Compound	Space group	System	Functional	Remark	Result
SrCaVO4	I4mm	+4.5% shear strain between [110] and [001]	PBEsol	-	DOS near EF (about ±0.2 eV) 0.301 states/eV per atom; spin polarization around the Fermi energy 81.54 %; largest atomic spin magnetic moment 0.713 Bohr magnetons
ordered GaP0.5Sb0.5	R3m, No. 160	-1% biaxial strain in the (0001) plane	PBEsol	-	DOS near EF (about ±0.2 eV) 0.042 states/eV per atom; strain energy Es 2.319 meV atom⁻¹; avg. in-plane stress (+ = tension) -1.456 GPa
Ti2PdZn	P4/mmm, No. 123	-1% biaxial strain in the (001) plane	PBE	-	DOS near EF (about ±0.2 eV) 1.121 states/eV per atom; average band velocity magnitude at EF 2.458 10⁵ m/s; strain energy Es 1.188 meV atom⁻¹; avg. in-plane stress (+ = tension) -0.810 GPa
Zr2CSi	Pmmn, No. 59	-	PBE	-	DOS near EF (about ±0.2 eV) 0.274 states/eV per atom
CrFeB8	P2/m	+1.2% biaxial strain in the (001) plane	LDA	doubtful: the average over energy may be far from the value at the Fermi level itself, and can even change the other way	DOS near EF (about ±0.2 eV) 0.207 states/eV per atom
AuTlAsCl	P3m1, No. 156	-	r2SCAN	-	DOS near EF (about ±0.2 eV) 0.537 states/eV per atom; average band velocity magnitude at EF 3.209 10⁵ m/s
Nb4Sb2O	P-6m2, No. 187	-	MS2	doubtful	DOS near EF (about ±0.2 eV) 0.289 states/eV per atom
L12 Pt3Ag	Pm-3m	+1.5% biaxial strain in the (110) plane, other dimensions held	LDA	-	DOS near EF (about ±0.2 eV) 0.896 states/eV per atom; strain energy Es 11.45 meV atom⁻¹; avg. in-plane stress (+ = tension) 7.949 GPa
Ti3NiSi4	Pm, No. 6	-4.5% biaxial strain in the (100) plane, other dimensions held	PBEsol	-	DOS near EF (about ±0.2 eV) 0.424 states/eV per atom; strain energy Es 67.61 meV atom⁻¹; avg. in-plane stress (+ = tension) -19.02 GPa
Pd5B	I4/mmm, No. 139	+2.4% uniaxial strain along [110]	PBE	-	DOS near EF (about ±0.2 eV) 0.708 states/eV per atom; strain energy Es 4.053 meV atom⁻¹; longitudinal stress in uniaxial tension (+) or compression (−) 3.868 GPa
MoReS2Se2	P3m1, No. 156	-	PBEsol	-	DOS near EF (about ±0.2 eV) 0.493 states/eV per atom
FePtPdNi	R3m, No. 160	+2% biaxial strain in the (10-10) plane, other dimensions held	vdW-DF-cx	-	DOS near EF (about ±0.2 eV) 1.004 states/eV per atom; average band velocity magnitude at EF 3.418 10⁵ m/s; spin polarization around the Fermi energy -52.37 %; largest atomic spin magnetic moment 2.861 Bohr magnetons
Ti2GaAl	Pmmm	-2% biaxial strain in the (001) plane	PBE	-	DOS near EF (about ±0.2 eV) 0.821 states/eV per atom; strain energy Es 9.654 meV atom⁻¹; avg. in-plane stress (+ = tension) -4.175 GPa
Li3Ag5	P3m1	-	PBEsol	-	DOS near EF (about ±0.2 eV) 0.331 states/eV per atom
HfScN2	P4/nmm	-	PBE	-	DOS near EF (about ±0.2 eV) 0.232 states/eV per atom
Fe2CuNi5	Pmmm, No. 47	+0.5% biaxial strain in the (001) plane	r2SCAN	-	DOS near EF (about ±0.2 eV) 0.542 states/eV per atom; spin polarization around the Fermi energy -49.94 %; largest atomic spin magnetic moment 3.229 Bohr magnetons